First-principles data

- amorphous HfO2 with 6.7 OH per nm², HfCl4 adsorbed on a full inhibitor layer of acetylacetone (enol) (bound by Hacac + OH* → C5H7O2* + H2O; 3.3 per nm²), 1.19 nm² cell, gas at 10 Pa: transition-state theory on rev-vdW-DF2//r2SCAN+rVV10 (remark: not checked against measurements; one patch of a glass that a learned potential made; the adsorbed precursor has a lower state, perhaps behind a barrier; with estimated vibrations) log₁₀ of the equilibrium fractional surface coverage of the undissociated molecule at 250 °C, reactions excluded -11.0
- amorphous InGaZnO4 of low density (4.75 g/cm³), In atom (bonded to 6 O; 3.72 Å from the defect) at interstitial H (charge -1; as a hydroxyl; nearest metals Zn at 2.4 Å, Zn at 2.4 Å, Zn at 2.5 Å, Zn at 2.5 Å and Ga at 2.6 Å): HSE06 on r2SCAN geometries (remark: such values missed their lab check, which had only other elements; a learned potential made the glass; it may ionize in a larger cell; metals trap two of the electrons, and in HSE06 such forms are almost never as stable as charge +1) ¹¹⁵In quadrupolar coupling constant C_Q 243 MHz
- bare Cu(111) slab, reaction Ta(NMe2)5 → Ta(NMe2)4* + NMe2* (Ta(NMe2)5 = pentakis(dimethylamido)tantalum) at a full inhibitor layer of butanethiol (bound by BuSH → C4H9S* + ½ H2; 6.1 per nm²), surface cell area 1.48 nm²: r2SCAN+rVV10 (remark: not checked against measurements; a product has no bond to the surface, and might desorb; a surface atom is drawn up, over an unknown barrier) reaction energy to the adsorbed products, relative to the separated reactants 2.50 eV
- pair of neutral Ag and Pb atoms in vacuum, lowest electronic state found, head-on collision, vs. center-of-mass energy: scalar-relativistic LDA (remark: not checked against measurements) distance of closest approach at 300 eV 1.017 angstrom, distance of closest approach at 1000 eV 0.762 angstrom, distance of closest approach at 3000 eV 0.560 angstrom
- sapphire (Al2O3), (Mg(Al)–F(O)) defect complex, lowest-energy configuration for each charge state: HSEsol (remark: the supercell may bias an open shell's anisotropy; not checked against measurements) slope of defect formation energy vs. (001) biaxial tensile strain, charge state +1, Fermi level at VBM -82 meV/%, strain derivative of the defect formation energy for uniaxial stress along [100] (tensile strain positive), charge state +1, E_F at the VBM, minimum over defect orientations -47 meV/%, maximum strain derivative of the defect formation energy over orientations, uniaxial tension along [100], charge state +1, Fermi level at the VBM -2 meV/%
- Ir(111) surface reaction AlH3(N(CH3)3) → AlH3 + N(CH3)3 (all species adsorbed): rev-vdW-DF2 (remark: this method missed its lab check; it probably has a faster way to split; only an estimate, as no saddle converged) activation energy (E_a) relative to the adsorbed reactant state 1.79 eV, transition-state level on the energy profile, with the gas-phase reactant as zero -2.70 eV
- interstitially incorporated H close to where the Al2O3 film meets the 4H-SiC(0001) substrate, 4.9 Å into the amorphous Al2O3 from interface 1, the Si face, (0001), of 4H-SiC against Al2O3, bonded to 1 O at charge +1, bonded to 2 Al at charge -1: HSE (remark: one site in one model; one charge is only metastable; this method missed its lab check) thermodynamic transition level ε(+1/0) relative to the 4H-SiC valence band maximum 3.68 eV, depth of the +1/0 charge transition level below the conduction band edge of 4H-SiC -0.55 eV, thermodynamic transition level ε(+1/0) relative to the valence band maximum of amorphous Al2O3 5.74 eV, E_CBM(a-Al2O3) − ε(+1/0) -0.31 eV
- an isolated pair of neutral Li and Cu atoms, lowest electronic state found, classical scattering by the repulsive part of the potential, Cu striking Li at rest, by laboratory energy: scalar-relativistic r2SCAN (remark: not checked against measurements) nuclear stopping cross-section S_n(E) at E = 1016 eV 267 eV Å², nuclear stopping cross-section S_n(E) at E = 3047 eV 408 eV Å², nuclear stopping cross-section S_n(E) at E = 10156 eV 553 eV Å², nuclear stopping cross-section S_n(E) at E = 30469 eV 643 eV Å²
- hydroxylated (111)-oriented MgO slab with 13.1 bridged OH groups per nm², Cl atom (no bond to the surface; accepting 3 H bonds from O) of reacted HCl (split into Cl (with no bond to the surface) and H (on O)), at a coverage of 1.09/nm²: r2SCAN+rVV10 (remark: other products may be lower) smallest hydrogen–acceptor separation in hydrogen bonds donated to this atom by oxygen 1.80 angstrom, vertical distance above the highest heavy atom of the adsorbate-free surface 2.6 angstrom
- Si on C's site near the interface of SiO2 on the polar faces of 4H-SiC, 0.4 Å into the 4H-SiC from interface 2, the C face, (000-1), of 4H-SiC against SiO2, at a site bonded to 4 Si: TASK (remark: one site in one model; shallow levels aren't counted) most stable defect charge state at the valence-band edge of 4H-SiC 1 e, stable charge state at the CBM of 4H-SiC 0.00 e
- aqueous conversion of [La(H2PO4)(H2O)8]²⁺ (capped square antiprismatic, singlet, ligand bound by 1 phosphoryl O, protonated at phosphoryl O ×2) to [La(H2PO4)(H2O)7]²⁺ (dodecahedral, singlet, ligand bound by 1 phosphoryl O, protonated at phosphoryl O ×2), balanced by liquid water; ligand, in any protonation state: phosphate: ωB97M-V/SMD//B3LYP-D4 with 12 explicit outer waters and a learned potential's vibrations (remark: not checked against measurements; unsure by about 10 kJ/mol) standard Gibbs free energy change at 25 °C 6.0 kJ mol⁻¹
- In-Ga-Zn oxide (amorphous, 1:1:2 metal atomic ratio), O atom (bonded to 1 In and 3 Zn; 3.15 Å from the defect) at an O vacancy holding one H (charge +1; as H on metal; the missing O was bonded to 1 In, 1 Ga and 2 Zn; nearest metals Zn at 2.0 Å, Zn at 2.0 Å, In at 2.2 Å, Ga at 2.5 Å and Zn at 3.4 Å): HSE06 on r2SCAN geometries (remark: such values missed their lab check; a learned potential made the glass) nuclear quadrupole coupling constant C_Q of ¹⁷O 4.22 MHz
- Au (Fm-3m), substrate-free layer, 0.62 nm thick, parallel to the (100) plane, number of atomic layers N = 3: r²SCAN (remark: this method missed its lab check on elements' work functions) work function Φ 5.15 eV
- Pd(111) slab with a single Ru-for-Pd substitution at 4.5 Å depth: RPBE on rescaled rev-vdW-DF2 geometries (remark: the same calculation in rev-vdW-DF2 missed its lab check on pure metals) E_f(Ru_Pd) with respect to solid Ru and Pd 0.55 eV
- (101) face of α-cristobalite (SiO2) bearing 4.9 NH2 groups per square nanometer, reaction aniline → NHPh* + H* (by N-H scission, opening one of the surface's Si-O bonds), surface cell area 1.63 nm²: optB88-vdW//r2SCAN+rVV10 (remark: not checked against measurements; the slab has a lower form; the surface is metastable, as it has a lower form) reaction energy to the adsorbed products, relative to the separated reactants 0.70 eV
- the reaction Rh(C2H4)2(Cp)* → Rh(C2H4)2* + (Cp)* on Rh(111) precovered with 12.7 H per nm², 1.57 nm² cell: harmonic transition-state theory on RPBE//rev-vdW-DF2 (remark: any barrier to entering the layer is left out; DFT didn't follow the whole path; the saddle is mainly another motion than the bond's breaking; may be too fast, as any rise to the separated fragments isn't counted) common logarithm of the reaction probability per surface collision from the gas phase at 300 °C, layer blocking not included -15.4
- B2 Mo3 (P4/mbm): r²SCAN (remark: not checked against measurements) ballistic conductance per unit area across the (001) plane 0.791 ×10¹⁵ S/m², ballistic conductance per unit area across the (100) plane 0.907 ×10¹⁵ S/m², ballistic conductance per unit area across the (110) plane 0.877 ×10¹⁵ S/m², ballistic conductance per unit area across the (101) plane 0.790 ×10¹⁵ S/m², ballistic conductance per unit area across the (111) plane 0.802 ×10¹⁵ S/m², orientation-averaged ballistic conductance per unit area 0.851 ×10¹⁵ S/m²
- bare Ru(0001) slab, tetrakis(ethylmethylamido)hafnium adsorbed on a full inhibitor layer of ethanol (bound by EtOH → C2H5O* + ½ H2; 5.7 per nm²), surface cell area 1.57 nm²: optB88-vdW//r2SCAN+rVV10 (remark: not checked against measurements) ΔE_ads for the molecularly adsorbed state (negative = stable) -0.94 eV
- a-Ga-Zn-O (cation ratio Ga:Zn = 1:2), Zn atom (bonded to 4 O; 3.74 Å from the defect) at an O vacancy (charge +2; the missing O was bonded to 2 Ga and 2 Zn; nearest metals Zn at 1.6 Å, Zn at 2.1 Å, Ga at 2.4 Å, Ga at 2.9 Å and Zn at 3.1 Å): r²SCAN (remark: such values missed their lab check; a learned potential made the glass; includes a lasting rearrangement of the glass) ⁶⁷Zn C_Q 23.7 MHz, EFG tensor asymmetry 0.51
- nitrogen substituting for oxygen in amorphous Ga2O3, oxygen position formerly bound to four gallium atoms at 1.86, 1.94, 2.05 and 2.08 Å, Fermi level at the bottom of the conduction band, relative to half a molecule each of N2 and O2: HSE06 (relaxed in HSE06) (remark: a learned potential made the glass; not checked against measurements, and a related check on crystals missed; one site in one model) formation energy of the defect in the +1 charge state 5.83 eV, formation energy of the defect in the 0 charge state 4.71 eV, formation energy of the defect in the -1 charge state 3.04 eV
- gaseous FeCl3⁺, quintet, cation of: iron trichloride: ωB97X-D3(BJ) (remark: a ground state's spin is unsure) ZPVE 0.089 eV
- gas-phase dissociative electron attachment e⁻ + MgMe(NH2) → MgMe⁻ + NH2: PBE0-D3(BJ)//ωB97X-D3(BJ) (remark: not checked against measurements) thermochemical threshold E_th(0 K) 2.58 eV
- amorphous Si3N4 with 4.3 NH2 and 4.3 NH per nm², reaction [C5H9O2]* + Ru(EtCp)2 → EtCp* + [C5H9O2]Ru(EtCp) (Ru(EtCp)2 = bis(ethylcyclopentadienyl)ruthenium) at a full inhibitor layer of pivalic acid (bound by tBuCOOH + NH2* → C5H9O2* + NH3; 3.4 per nm²), 1.16 nm² cell: r2SCAN+rVV10 (remark: not checked against measurements; from a constrained structure, not a true saddle; its edge-sharing tetrahedra may be unusually reactive; one patch of a glass that a learned potential made; other bonds change too; the slab has a lower form) E_TS relative to the separated reactants 8.77 eV, ΔE‡ (from the adsorbed state) 9.40 eV
- the aqueous cleavage of the Si-O bond of Si(OSiH3)2(OH)-OSiH3 (a cluster model of SiO2) by water (helped by NH4⁺), 3 further explicit waters, etchant at 1 mol/L, an alternative to the lowest path found, associative path: PBE0-D3(BJ)/SMD//B3LYP-D4 (remark: this method missed its lab check) Gibbs energy of activation at 25 °C taken as the largest increase from the reactants or any preceding minimum 91.1 kJ mol⁻¹
- abstraction BBr3(g) + SiCl3(g) → BBr2(g) + SiBrCl3(g): PW6B95-D3(BJ)//ωB97X-D3(BJ) (remark: the same calculation in ωB97M-V missed its lab check on activation energies) doublet TS enthalpy relative to isolated reactants (T = 298 K) 38.8 kJ mol⁻¹
- monoclinic (P21/c) Hf0.5Zr0.5O2 with Ca on 3.12% of the cation sites and compensating vacancies on 1.56% of the O sites, clamped to the polar phase's (001) plane at +1% biaxial strain, in its own lowest orientation, one quasi-random Zr16Hf15CaO63 cell: r2SCAN+rVV10 unit-cell angle β 99.0 °, crystal volume per cation-sublattice site 34.98 Å3, mean in-plane stress (tensile positive) 3.1 GPa
- the reaction Al(C2H5)3* + ScBr3* → Al(C2H5)3Br* + ScBr2* on Al/Sc-terminated Al3Sc(111): r2SCAN+rVV10//rev-vdW-DF2 (remark: the same calculation in rev-vdW-DF2 missed its lab check; the saddle is only one stage's, and another may be higher; DFT didn't follow the whole path) E_act vs. separately adsorbed reactants 1.49 eV
- 4H-SiC, Cr(Si), 4H polytype, charge -2, spin 2, on the quasi-cubic site of Si, about C3v symmetry, nucleus: Si with 4 C at 1.81 to 1.90 Å, 3.08 Å from the atom with the most spin, mean of 6 alike: DD-PBE0 on HSE06 geometries (remark: the isotropic part lacks core polarization) ²⁹Si isotropic hyperfine coupling constant -11.0 MHz, axial spin-dipolar term b of the ²⁹Si A-tensor (A∥ = a_iso + 2b) -0.42 MHz
- crystalline InGaZnO4 (R3m) at a substitutional W doping level of 1.4×10²¹/cm³ (Zn-site fraction 11.1%), periodically doped crystal, Ga and Zn segregated by layer, neutral dopants in a C_s configuration, cell held at the pristine r2SCAN size and shape, no spin-orbit interaction: TASK on r2SCAN geometries (remark: not checked against measurements) change in VBM energy due to doping, with the host atom cores as reference -0.223 eV, VBM spectral weight 62 %, W contribution to the valence band maximum 0.4 %, VBM exchange splitting ΔE_ex (minority − majority) 0.007 eV, ΔE_CBM (doped minus undoped, host cores aligned) -0.158 eV, Bloch character retained by the conduction band edge 99 %
- Si_Ni at the Σ3 (112)[1-10] STGB in CsCl-type NiAl, substitutional at a Ni site 2.4 Å from the GB plane, one solute per 0.80 nm²: r²SCAN (remark: not checked against measurements) ΔE_seg from a substitutional site in bulk NiAl (negative = attractive) 0.05 eV
- (312) twin in MnP-type NiSi: r²SCAN (remark: not checked against measurements; a lower structure may exist) separation energy 2.79 J m-2
- the gas-phase dissociation InBr3⁻ → InBr2 + Br⁻: ωB97M-V//ωB97X-D3(BJ) (remark: not checked against measurements) ΔE of dissociation at 0 K 2.30 eV